DFT results

CaIn2Si2 (P4mm), -1% biaxial strain in the (001) plane
functional: PET-MAD-S 1.6 (machine-learned potential)
strain energy Es: 1.500 meV per atom
mean in-plane normal stress in the tension-positive convention: -0.876 GPa

trigonal CoPdNi (P3m1), -2% biaxial strain in the (11-20) plane
functional: EAM (force field)
strain energy Es: 8.410 meV per atom
mean in-plane normal stress in the tension-positive convention: -5.411 GPa